Calculated properties

1. bare C54-TiSi2(001), inhibitor layer of (dimethylamino)trimethylsilane (bound by SiMe3(NMe2) → SiC3H9* + C2H6N*), 1.57 nm² cell, 0.6 molecules per nm²: r2SCAN+rVV10 (remark: the slab has a lower form) mean length of the Si-Si bonds to the surface 2.37 Å, mean qB of the largest adsorbed fragment of each molecule -0.14 e, supercell dipole moment change from the uninhibited surface, positive when the positive end points to the vacuum 0.50 e Å